According to PBE+D3(BJ), a two-dimensional structure of VSSe in P3m1, #156 (4-layer slab) has an average DOS within approximately ±0.2 eV of the Fermi level of 0.796 states/eV per atom.

According to PBE+D3(BJ), a (100)-oriented AgLi2Sb surface in Cmcm, #63 (12.1 Å slab) (remark: doubtful: it includes the strain energy of another functional's geometry) has a surface energy of 0.7 J/m2.

According to HSEsol, Sb substituting for Hg (site 2 of 3) in HgZnS2 in P3m1 (1 in 9) has a computed largest eigenvalue gap in the neighborhood of the Fermi level of 0.903 eV and a computed E_LUMO − E_HOMO of 0.000 eV.

At the PBEsol level, a (010)-oriented CoNaF4 surface in Cmmm, #65 (3.6 Å slab) shows an IP of 6.7 eV.

According to PBE, a thin (10-10)-oriented layer of Nb2C (roughly 11 Å in thickness, outermost Nb sites occupied by Ti) has a magnetization M of 0.1 μB/atom.

At the LDA level, a (001)-oriented SnNiAu surface in I4/mmm, #139 (18.8 Å slab) (remark: doubtful: it includes the strain energy of another functional's geometry) shows a surface energy of 1.0 J/m2.

At the r²SCAN+D3(BJ)-ATM level, half-Heusler ScAuSn in F-43m shows a computed largest eigenvalue gap in the neighborhood of the Fermi level of 0.236 eV and a computed E_LUMO − E_HOMO of 0.236 eV.

According to r²SCAN, a neutral Zr vacancy in HfZrNbN3 in Imm2 (30-atom cell) has an average DOS within approximately ±0.4 eV of the Fermi level of 0.304 states/eV per atom.